Simulation summary

## N at the coincidence interface of Rh(111) with N-terminated WC-type TaN(0001), solute at the most stable interstitial site, one per 1.00 nm², 16:13 coincidence cell, 13.9° rotation, TaN strained by 1.5% and 1.5%
DFT (r2SCAN) results
remark: not checked against measurements; an idealized interface, with no sites tried inside the TaN
segregation energy from an interstitial site in bulk Rh (negative if bound): -0.09 eV

## intermediate in the aqueous oxidation of the Si-Si bond of Si(SiH3)2(OH)-SiH3 (a cluster model of silicon) by H2O2, 3 further explicit waters, etchant at 1 mol/L, multistep oxidation; at this point: adduct
ωB97M-V/SMD//B3LYP-D4 results
Si-Si Wiberg bond order (bond to the leaving group): 0.79
intrinsic atomic orbital charge on the central Si: 0.68 e
intrinsic atomic orbital charge on the leaving Si: 0.18 e

## amorphous In-Ga oxide (In:Ga = 1:1), In atom (neighbours O at 2.08, 2.13, 2.14, 2.17, 2.23 and 2.27 Å; nearest metal Ga at 2.98 Å; 3.66 Å from the defect) at an O vacancy (charge +2; the missing O was bonded to 2 In and 1 Ga; nearest metals In at 2.1 Å, In at 2.4 Å, Ga at 2.6 Å, Ga at 3.6 Å and In at 3.7 Å)
LAK on r²SCAN geometries results
remark: such values missed their lab check, which had only other elements; a learned potential made the glass; includes a lasting rearrangement of the glass
quadrupole coupling C_Q of ¹¹⁵In: -139 MHz
field-gradient asymmetry η: 0.42

## isolated Y⁰–La⁰ atom pair, lowest electronic state found, interaction energy divided by the bare nuclear Coulomb repulsion
scalar-relativistic r²SCAN results
remark: not checked against measurements; r2SCAN's free La atom has a configuration that isn't the lowest in CCSD(T)
screening function (1.8 Å apart): 0.000555
screening function (2 Å apart): 0.000200
screening function (2.2 Å apart): -1.83e-06
screening function (2.4 Å apart): -9.07e-05

## Mo(110), with half a layer of O in threefold hollows (2×1), one impact of a neutral 25 eV Ar atom, normal impact, in-plane distance from the aim point 0.72 Å for O (height 1.1 Å) and 0.97 Å for Mo (depth 0.1 Å), sample at 0 K, depths referenced to the topmost host atom, negative outward
r²SCAN molecular dynamics results
remark: one trajectory, not a mean
kinetic energy of the projectile (at 46.3 fs): 2.99 eV
kinetic energy of the projectile (at 60.9 fs): 4.26 eV
kinetic energy of the projectile (at 74.8 fs): 4.53 eV
kinetic energy of the projectile (at 88.6 fs): 4.58 eV
kinetic energy of the projectile (at 102.4 fs): 4.58 eV

## gaseous AsH(NHMe)2, name: bis(methylamino)arsine
ωB97X-D3(BJ) results
zero-point energy: 3.214 eV

## vacancy of Se in free-standing monolayer MoSSe (Janus 2H)
r²SCAN+rVV10 results
remark: not checked against measurements
formation energy when neutral (from solid Se): 2.56 eV

## theta-Al2O3 in C2/m, interstitial H, in the lowest form on its migration path
DFT-PBEsol results
remark: not checked against measurements
relaxation volume (charge -1, Fermi level at the valence band top): 5.9 Å³
relaxation volume (charge -1, Fermi level at the conduction band bottom): -1.3 Å³

## amorphous Si3N4 with 4.3 F and 4.3 NH per nm², Mo(CO)6 adsorbed, 1.16 nm² cell, gas at 10 Pa
transition-state theory on HSE06-D3(BJ)//r²SCAN+rVV10 results
remark: not checked against measurements; one patch of a glass that a learned potential made; the slab has a lower form
log10 of the equilibrium fractional coverage by the intact molecule, ignoring reactions (250 °C): -7.0

## the aqueous cleavage of the Ti-O bond of Ti(OH)3-OSi(OH)3 (a cluster model of a silicate of Ti) by H2O2 (keeping its O-O bond), 3 further explicit waters, etchant at 1 mol/L, an alternative to the lowest path found, a path on which the metal first binds the new group
ωB97M-V/SMD//B3LYP-D4 results
remark: this method missed its lab check; the metal has fewer neighbors than in many solids, so may react far more easily than its film; the metal may hold too few waters; ωB97M-V's barriers on metals are below measured ones; forms with a further bridge, which can be much lower, were left out
Gibbs energy barrier at 25 °C (largest rise from the reactants or any minimum reached first): 60.3 kJ/mol

## wolfram in Im$\bar{3}$m, uniaxial strain ⊥ (110), zero transverse strain
DFT (r2SCAN) results
true tensile stress (at 1.2% tensile strain): 6.27 GPa
true tensile stress (at 3% tensile strain): 14.8 GPa
true tensile stress (at 6% tensile strain): 26.9 GPa
true tensile stress (at 9% tensile strain): 36.3 GPa
true tensile stress (at 12% tensile strain): 43.1 GPa
true tensile stress (at 15% tensile strain): 47.7 GPa

## amorphous In-Ga-Zn oxide (In:Ga:Zn = 2:1:2), In atom (bonded to 6 O; 3.51 Å from the defect) at an O vacancy holding two H (charge 0; as two H on metals; the missing O was bonded to 1 In, 1 Ga and 2 Zn; nearest metals Zn at 2.0 Å, Zn at 2.0 Å, Ga at 2.5 Å, In at 2.8 Å and Zn at 3.1 Å)
DFT (r2SCAN) results
remark: such values missed their lab check, which had only other elements; a learned potential made the glass; includes a lasting rearrangement of the glass
quadrupole coupling C_Q of ¹¹⁵In: 192 MHz
field-gradient asymmetry η: 0.42

## cobalt monoaluminide in Pm$\bar{3}$m, C bound to the Co vacancy, C coordinated by 1 Co and 4 Al
DFT (r2SCAN) results
remark: not checked against measurements; run without spin, though r2SCAN would give the crystal moments
binding energy of interstitial C to the vacancy (positive if they attract, without zero-point energy): 0.40 eV
binding energy of interstitial C to the vacancy (positive if they attract, with zero-point energy): 0.44 eV

## the aqueous cleavage of the In-O bond of In(OH)2(H2O)-OSn(OH)3 (a cluster model of an oxide of In, Ga, Zn or Sn, such as IGZO or ITO) by H2O2 (keeping its O-O bond), 3 further explicit waters, etchant at 1 mol/L, a path on which the metal first binds the new group
LC-ωPBE-D3(BJ)/SMD//B3LYP-D4 results
remark: this method missed its lab check; includes the metal's uptake of water; the metal may hold too few waters; forms with a further bridge, which can be much lower, were left out
Gibbs energy of the reactant complex relative to the separated reactants (25 °C): -59.6 kJ/mol
Gibbs energy of the first transition state relative to the separated reactants (In-O forms, 25 °C): -50.7 kJ/mol
Gibbs energy of the first intermediate relative to the separated reactants (with the bond whole and a new group other than water on the metal, 25 °C): -63.6 kJ/mol
Gibbs energy of the second transition state relative to the separated reactants (2 H transfers, 25 °C): -56.2 kJ/mol
Gibbs energy of the second intermediate relative to the separated reactants (with the bond whole and a new group other than water on the metal, 25 °C): -69.1 kJ/mol
Gibbs energy of the third transition state relative to the separated reactants (In-O breaks, 25 °C): -29.6 kJ/mol

## amorphous In-Ga-Zn-O (In:Ga:Zn = 5:1:3), O atom (bonded to 4 Zn; 3.67 Å from the defect) at interstitial H (charge -1; as a hydroxyl; nearest metals Zn at 2.4 Å, Zn at 2.5 Å, In at 2.5 Å, In at 2.9 Å and In at 3.3 Å)
LAK on r²SCAN geometries results
remark: such values missed their lab check; a learned potential made the glass; it may ionize in a larger cell; metals trap two of the electrons, and in HSE06 such forms are almost never as stable as charge +1; includes a lasting rearrangement of the glass
quadrupole coupling C_Q of ¹⁷O: 1.61 MHz

## Cu3Sn in P63/mmc
DFT (r2SCAN) results
remark: not checked against measurements
ballistic conductance per area (across the (0001) plane): 0.718 ×10¹⁵ S/m²
ballistic conductance per area (across the (10-10) plane): 0.743 ×10¹⁵ S/m²
ballistic conductance per area (across the (11-20) plane): 0.763 ×10¹⁵ S/m²
ballistic conductance per area (across the (10-11) plane): 0.772 ×10¹⁵ S/m²
ballistic conductance per area (mean over all planes): 0.761 ×10¹⁵ S/m²

## the first transition state in the aqueous cleavage of the Si-Si bond of Si(SiH3)2(OH)-SiH3 (a cluster model of silicon) by HF2⁻ with NH4⁺, 3 further explicit waters, etchant at 1 mol/L, its parts already together, associative path; at this point: Si-F forms
ωB97M-V/SMD//B3LYP-D4 results
Si-Si Wiberg bond order (bond to the leaving group): 0.89
intrinsic atomic orbital charge on the central Si: 0.62 e
intrinsic atomic orbital charge on the leaving Si: 0.26 e
Si-F Wiberg bond order (forming bond): 0.18

## amorphous InGaZnO$_4$, O atom (bonded to 3 In and 1 Ga; 3.36 Å from the defect) at an O vacancy (charge +2; the missing O was bonded to 1 In, 1 Ga and 1 Zn; nearest metals In at 2.1 Å, Ga at 2.3 Å, Zn at 2.4 Å, In at 3.0 Å and In at 3.4 Å)
DFT (r2SCAN) results
remark: such values missed their lab check; a learned potential made the glass; the sign means little, as η is near 1
quadrupole coupling C_Q of ¹⁷O: 3.65 MHz
field-gradient asymmetry η: 0.92

## thermal ALD of Rh on Rh(111) from Rh(CH2CHCHCH2)Cp, then chd, doses: 10 Pa for 2 s then 100 Pa for 10 s, with 5 s purges, chd: 1,3-cyclohexadiene
a mean-field microkinetic model on r²SCAN+rVV10//rev-vdW-DF2 (worse than guessing on published processes) results
remark: this model missed its lab check; the precursor already loosens a ligand as it lands; the model has no sink for the precursor's carbon, so any that stays limits growth; the slab's lower magnetic state isn't used; no growth of Rh, with solid C favoured; that may be false, as this functional puts deposition too far uphill
net Rh growth per cycle (400 °C): 0.00 atoms/nm²

## wurtzite AlN with Ca on 12.5% of the cation sites and Sn on 12.5% of the cation sites, stress-free, one quasi-random Al36Ca6Sn6N48 cell
DFT (r2SCAN) results
static permittivity perpendicular to c (at fixed strain): 9.11
static permittivity along c (at fixed strain): 10.59

## amorphous SiO2 with 4.1 OH per nm², reaction [C5H9O2]* + HfCl4 → Cl* + [C5H9O2]HfCl3 at a full inhibitor layer of pivalic acid (bound by tBuCOOH + OH* → C5H9O2* + H2O; 2.8 per nm²), 1.45 nm² cell, gas at 10 Pa
transition-state theory on rev-vdW-DF2//r²SCAN+rVV10 results
remark: not checked against measurements; a higher saddle may lie on the way; one patch of a glass that a learned potential made; the slab has a lower form; with estimated vibrations
log10 of the rate constant of the reaction from the adsorbed state in s⁻¹ (250 °C): 2.8

## rutile GeO2 in P42/mnm, N on O's site
r²SCAN with HSE06 band edges results
remark: this method missed its lab check on levels
zero phonon line (hole capture at charge -1): 2.39 eV
relaxation energy (hole capture at charge -1): 1.06 eV
mean phonon energy (hole capture at charge -1): 65 meV
lower bound on the Huang Rhys factor (hole capture at charge -1): 16.3
classical barrier to nonradiative capture (hole capture at charge -1): 0.41 eV
emission width at 300 K (hole capture at charge -1): 0.67 eV

## a-In-Zn-O (cation ratio In:Zn = 1:1), O atom (bonded to 2 In and 3 Zn; 3.11 Å from the defect) at interstitial H (charge -1; as H on metal; nearest metals Zn at 1.6 Å, Zn at 1.8 Å, In at 2.6 Å, In at 2.8 Å and Zn at 3.2 Å)
DFT (r2SCAN) results
remark: such values missed their lab check; a learned potential made the glass; usually not the lowest form at this charge; includes a lasting rearrangement of the glass
quadrupole coupling C_Q of ¹⁷O: 1.60 MHz
field-gradient asymmetry η: 0.73

## missing O atom near the interface of a GeO$_2$ film on Ge(001), 2.1 Å into the amorphous GeO2 from interface 1, total charge 0, reaction: Ge-Ge + H2 → Ge-H + H-Ge
DFT (r2SCAN) results
remark: one path at one site in one model; may include a change elsewhere in the stack; not checked against measurements
forward barrier: 2.54 eV
reverse barrier: 1.96 eV
reaction energy (final less initial state): 0.58 eV